DFT results

| compound | case | method | remark | log10 of the equilibrium fractional coverage by the intact molecule, ignoring reactions (250 °C) |
|---|---|---|---|---|
| a-Si3N4 surface bearing 4.3 NH2 groups and 4.3 NH groups per nm² | HfCl4 adsorbed on a full inhibitor layer of dichlorodimethylsilane (bound by SiMe2Cl2 + H* → SiC2H6Cl* + HCl; 2.6 per nm²), in-plane cell area 1.16 nm², pressure of the gas 10 Pa | transition-state theory on r2SCAN+rVV10 | not checked against measurements; one patch of a glass that a learned potential made; the slab has a lower form; with estimated vibrations | -8.7 |
| amorphous SiO2 surface with an OH density of 4.1 nm⁻² | (3-aminopropyl)triethoxysilane adsorbed, in-plane cell area 1.45 nm², pressure of the gas 10 Pa | transition-state theory on optB88-vdW//r2SCAN+rVV10 | not checked against measurements; one patch of a glass that a learned potential made; the slab has a lower form | 0.0 |